Calculated properties

- Ru2B3 on diamond(111): r2SCAN with HSE06 band edges (remark: this method failed its lab check) n-type SBH 4.54 eV, p-type SBH 0.75 eV